Computed values

Formula	Symmetry	Case	Theory	Remark	Result
α-cristobalite SiO2(101) with 4.9 single silanols per nm²	-	etch step (*O)3SiF + HF(g) + H2O(g) → (*O)2SiF2 + *OH + H2O(g) (HF breaking the Si-O back bond, with H2O as the proton's relay; biaxially strained by -4%), 1.50 nm² cell	rev-vdW-DF2//r2SCAN+rVV10	not checked against measurements; a better way to the gas may need less	desorption energy E_des of the volatile product 0.32 eV
CH3O adsorbed on Ru(0001) precovered with 5.9 O per nm²	-	1.02 nm² cell	rev-vdW-DF2	-	minimum bond length from adsorbed-species oxygen to surface ruthenium 2.13 angstrom; length of the C–H bond in the adsorbed state 1.10 angstrom; length of the C–O bond in the adsorbed state 1.44 angstrom
amorphous In-Ga oxide (In:Ga = 1:5)	-	Ga atom (bonded to 4 O at 1.83 to 1.92 Å), defect-free, quenched sample 6	LAK on r2SCAN geometries	such values missed their lab check; a learned potential made the glass	⁷¹Ga quadrupolar coupling constant C_Q 20.1 MHz
regular C-C bond with an added F atom near the SiO2/polar-face 4H-SiC interface (model 4)	-	1.1 Å deep in 4H-SiC, interface 1, Si-face (0001) 4H-SiC/SiO2	HSE	one site in one model; the passivant doesn't stay bonded at the defect; its depth differs with its charge; not checked against measurements	dissociation energy to interstitial F 7.2 Å inside the 4H-SiC, Fermi level at the middle of the 4H-SiC band gap 2.71 eV; binding energy (positive if bound) relative to interstitial F 7.2 Å into the 4H-SiC, Fermi level at the CBM of 4H-SiC 2.71 eV
HfZrO4	Pc	C on O's site next to Y on Zr's site, an ordered alloy, in its lowest form at each charge	r²SCAN	not checked against measurements	min eig(Pij), elastic dipole tensor, q = -1, EF − E_VBM = 0 (positive for expansion) 5.7 eV; median eigenvalue of Pij for q = -1 and EF = Ev (positive = lattice expansion) 10.9 eV; largest principal value of the elastic dipole tensor in charge state -1 with the Fermi level at the VBM (positive for lattice expansion) 23.1 eV
a shorted capacitor of polar (Pca21) HfO2 (111) between Ru(0001) electrodes	-	6 cation planes thick, hcp Ru strained to fit the film, abrupt single-domain model, polarization counted from cubic fluorite, with 1 O added for each outermost cation at its top interface, polarized away from the top interface	RPBE on r2SCAN+rVV10 geometries	not checked against measurements	electric field in the film perpendicular to the interfaces (positive in the polarisation direction) -4.0 MV/cm
gaseous SiFClBr2	-	name: dibromochlorofluorosilane	binary-encounter-Bethe (BEB) theory on Hartree-Fock orbitals with an ωB97M-V threshold	this method missed its lab check	maximum total electron-impact ionization cross section 13.2 Å²
AlSc	Pm-3m	vacancy-assisted copper migration, substituting for Sc, as a complex with a vacant Sc site	RPBE on r2SCAN geometries	the same calculation in r2SCAN missed its lab check; the whole cell distorts, so it may depend on the cell's size; may not be converged with the cell's size; an upper bound	Ea for diffusion at constant cv 1.36 eV
H interstitial near the amorphous SiO2/monolayer MoS2 interface	-	0.4 Å from interface 1 on the monolayer MoS2 side, q = +1: bonded to 1 O, q = -1: bonded to 1 S	HSE06+D3(BJ)	one site in one model; a metastable level; includes a wider rearrangement of the stack; its depth differs with its charge; this method missed its lab check	trap energy above the valence band of 1L MoS2, +1/0 transition 1.81 eV; (+1/0) CTL below the CBM of monolayer MoS2 0.31 eV; thermodynamic charge-state transition energy (+1/0) measured from the valence band top of amorphous SiO2 4.51 eV; (+1/0) charge transition level below the CBM of amorphous SiO2 2.96 eV
an O vacancy near the interface of SiO2 on Si3N4 (model 2)	-	0.6 Å into the amorphous SiO2 from interface 1, at a site bonded to 2 Si	HSE	one site in one model; one charge is only metastable; this method missed its lab check	thermodynamic charge-state transition energy (-1/-2) measured from the valence band top of amorphous Si3N4 4.65 eV; (-1/-2) charge transition level below the CBM of amorphous Si3N4 -0.21 eV; thermodynamic charge-state transition energy (-1/-2) measured from the valence band top of amorphous SiO2 7.39 eV; (-1/-2) charge transition level below the CBM of amorphous SiO2 0.08 eV
the reaction Al(dmap)I2* → Al(dmap)I* + I* on Al/Cu-terminated η2-CuAl(001) (axes b < c < a)	-	dmap: 1-dimethylamino-2-propoxide	harmonic transition-state theory on r2SCAN+rVV10//rev-vdW-DF2	the same calculation in rev-vdW-DF2 missed its lab check on barriers	log10 of the forward rate constant in s⁻¹ at 200 °C 8.3; log10 of the forward rate constant in s⁻¹ at 300 °C 9.1; log10 of the forward rate constant in s⁻¹ at 400 °C 9.6; log10 of the site-normalized backward rate constant in s⁻¹ at unit coverages, 300 °C 7.8; log10 of the fraction of gas-phase collisions with the surface that lead to reaction at 300 °C 0.0
amorphous GeS2	-	reaction S-S + HBr → S-Br + H-S of one molecule with one S-S bond, at one 2.05 Å bond picked for a low transition state, with the attacked S bonded to 1 S and 1 Ge, and the leaving S to 1 S and 1 Ge at an angle of 101° to the bond	r2SCAN+rVV10	a learned potential made the glass; other bonds change too; the highest of 2 saddles	ΔE_ZPE at the TS (vs. free gas + empty glass) 0.00 eV